Calculated properties

Crystal; Space group; System; Functional; Result; expt.
GeSiO4; P63; P3 order with 100% unlike pairs; DFT-PBE; "density 2.677 g cm⁻³; average distance from each atom to its closest neighbor 1.645 angstrom"; -
Ti5S2Se8; P-3m1; -; PBE+D3(BJ); "density 5.191 g cm⁻³; average distance from each atom to its closest neighbor 2.505 angstrom; a 3.456 angstrom; c-axis length 28.91 angstrom; mean bond length between the Ti site and its 6 nearest neighbours 2.515 angstrom"; -
SrCaAsCl; Pmmm, No. 47; -; DFT-PBEsol; "density 3.588 g cm⁻³; average distance from each atom to its closest neighbor 2.888 angstrom; a 4.354 angstrom; b-axis length 4.380 angstrom; c-axis length 5.777 angstrom; mean bond length between the Cl site and its 4 nearest neighbours 2.988 angstrom"; -
GaSn; P63/mmc, No. 194; -; DFT-PBE; "density 6.250 g cm⁻³; average distance from each atom to its closest neighbor 2.945 angstrom; a 4.389 angstrom; c-axis length 6.002 angstrom; shortest interatomic distance involving Sn 2.945 angstrom"; -
GeSn4S2Te3; I4mm; -; DFT-r2SCAN; "density 5.697 g cm⁻³; average distance from each atom to its closest neighbor 2.795 angstrom; a 4.332 angstrom; c-axis length 30.89 angstrom; mean bond length between the Ge site and its 5 nearest neighbours 2.958 angstrom"; -
Sn; P6/mmm; -; DFT-PBEsol; "density 7.324 g cm⁻³; average distance from each atom to its closest neighbor 3.034 angstrom; a 3.200 angstrom; c-axis length 3.034 angstrom; mean bond length between the Sn site and its 6 nearest neighbours 3.145 angstrom"; Sn (β (white), I41/amd): density 7.31 g/cm³ (293 K)
CaRuO3; Imma, No. 74; -; DFT-PBEsol; "density 5.597 g cm⁻³; average distance from each atom to its closest neighbor 2.032 angstrom; a 5.411 angstrom; b-axis length 7.601 angstrom; c-axis length 5.457 angstrom; mean bond length between the Ca site and its 5 nearest neighbours 2.342 angstrom"; -
NaLiB2O4; I-4, No. 82; I-4 order with 33% unlike pairs; DFT-PBE; "density 2.953 g cm⁻³; average distance from each atom to its closest neighbor 1.656 angstrom; a 4.476 angstrom; c-axis length 19.45 angstrom"; -